Computed values

According to GGA-PBEsol, the point defect Sn(Ti) (site 1 of 2) in Ti4ZnInO2 (P-6m2) (site fraction 1/16) has a N(E) within ~0.4 eV of EF of 0.634 states/eV per atom.

According to GGA-PBEsol, Mg2Hg8S2Te7Se (Pm) has a volume per atom of 31.7 Å3/atom.

According to MACE-MPA-0 (machine-learned potential), Ag2Te2Se (C2/m) has a volume per atom of 27.2 Å3/atom.

At the GGA-PBEsol level, Co2PtPd (P4/mmm) shows a transverse acoustic velocity vT in polycrystalline form of 2.913 km s⁻¹ and a Debye temperature (elastic) of 413.1 K.

At the GGA-PBEsol level, Cs4FeO3 (P-1) shows a theoretical widest DOS gap near the Fermi level EF of 0.665 eV and a theoretical energy of the lowest unoccupied state relative to the highest occupied state of 0.665 eV.

According to r²SCAN, the point defect C(N) in W2N (P63/mmc) (site fraction 1/8) has an a-axis length of 2.852 Å, a lattice constant c of 10.36 Å, an average distance from the dopant site to its 6 nearest neighbors of 2.172 Å and a ΔV_atom/V_atom of 0.374 %.

According to mBJ, SrGaNbO5 (C2/c) has a hole conductivity effective mass (directional harmonic mean) of 3.652 mₑ.

At the r2SCAN+SOC level, the point defect Pb(Sb) in Ni3Sb (Pm-3n) (site fraction 1/8) (remark: doubtful: it includes the strain energy of another functional's geometry) shows a substitution energy E_sub of 1.41 eV.

According to r2SCAN+SOC, the point defect Pd(Zr) in ZrS (P4/nmm) (site fraction 1/16) (remark: doubtful: the cells may differ in a second way, such as a distortion that only some of them made, so their differences needn't come from the stated change) has a N(E) within ~0.4 eV of EF of 0.480 states/eV per atom.

At the HSE06 level, V8CdIr7 (I4mm) (pair arrangement: intermediate) (remark: doubtful: it includes the strain energy of another functional's geometry) shows an energy of the pair relative to the two isolated defects of 1.173 eV.

According to GGA-PBEsol, YAuAgGa (Imm2) has a volume per atom of 19.0 Å3/atom.

According to TASK, the point defect V(Cs)^{0} in Cs2BaI4 (C2/m) (supercell size: 28 atoms) (remark: doubtful: the moment doesn't fit the electron count, so bands are partly filled on this k-mesh) has a total magnetic moment per cell of 0.503 μB and a maximum spin magnetic moment on a single atom of 0.099 μB.

At the HSE06 level, the point defect Au(Cu) in Bi2CuO4 (I4/mmm) (site fraction 1/5) shows a N(E) within ~0.4 eV of EF of 0.096 states/eV per atom.

According to r²SCAN, Mg3La3AuIn2 (P-62m) has a N(E) within ~0.2 eV of EF of 0.814 states/eV per atom.

According to HSE06, a thin (11-20)-oriented layer of NiAuSnSb (around 10 Å in thickness, indices relative to the ordered structure's axes, outermost Sn exchanged for In) has a theoretical bandgap of 0.00 eV.

At the r²SCAN level, Mg7InSn2 (I4/mmm) shows a volume per atom of 24.4 Å3/atom.

According to mBEEF, the point defect V(As)^{0} (next to 4 Ga) in Ga4BAs5 (I-4) (supercell size: 40 atoms) has a theoretical widest DOS gap near the Fermi level EF of 0.679 eV and a theoretical energy of the lowest unoccupied state relative to the highest occupied state of 0.000 eV.

At the PET-OMAD-S (machine-learned potential) level, a (001)-oriented surface of YWN3 (Cmcm) (6.0 Å thick layer) shows a surface energy of 1.12 J/m^2.

At the HSE06 level, the (001) surface of La2HfZrPt2 (Ibam) (9.3 Å film) shows a N(E) within ~0.2 eV of EF of 0.806 states/eV per atom.

According to r²SCAN, a (100)-oriented surface of Y3GeC (Cmcm) (3.7 Å thick layer) (remark: doubtful: the cells may differ in a second way, such as a distortion that only some of them made, so their differences needn't come from the stated change) has a work function Φ of 2.66 eV.

At the MS0 level, the point defect Al(C) in Rb2CN2 (C2/m) (site fraction 1/7) shows a total magnetic moment per cell of 1 μB and a maximum spin magnetic moment on a single atom of 0.362 μB.

According to GGA-PBEsol, the point defect Ge(Bi) in BiAlF6 (R-3) (site fraction 1/4) has a total magnetic moment per cell of 1 μB and a maximum spin magnetic moment on a single atom of 0.321 μB.

At the HSE06 level, In2AlAsSb2 (F222) shows a theoretical bandgap of 0.00 eV.

According to MS1, a (0001)-oriented surface of Pd (R-3m) (4.5 Å thick layer) has a N(E) within ~0.2 eV of EF of 1.805 states/eV per atom.

According to r2SCAN+SOC, the point defect P(Sb) in BaAuSbSe3 (P21/m) (site fraction 1/4) has a N(E) within ~0.4 eV of EF of 0.104 states/eV per atom.

According to GGA-PBEsol, LaY4Se5 (R-3m) has a K0 of 85 GPa.

According to rev-vdW-DF2, a (0001)-oriented surface of RhAl3 (P63/mmc) (7.7 Å thick layer) has a work function Φ of 3.74 eV.

According to r²SCAN, a neutral Al vacancy (6-fold site) in Mg2InAl3O8 (C2/m) (28-atom cell, from the pure elements) has a formation energy E_f of 12.50 eV.

At the OFR2 level, CaMo2O4 (Cmcm) shows a N(E) within ~0.4 eV of EF of 0.298 states/eV per atom.

According to HSE06, a (010)-oriented surface of BaSn2Te3 (P-1) (20.9 Å thick layer) has a valence band maximum below the vacuum level of 5.47 eV.

At the HSEsol level, a freestanding sheet of Nb3ReSe8 (Cm) (1L) (remark: doubtful: this k-mesh is coarse for a metal) shows an electron affinity χ of 5.26 eV.

At the rev-vdW-DF2 level, Ta substituting for Nb in Ti4Nb4Rh (I4/mmm) (1 in 12) shows a N(E) within ~0.4 eV of EF of 1.368 states/eV per atom.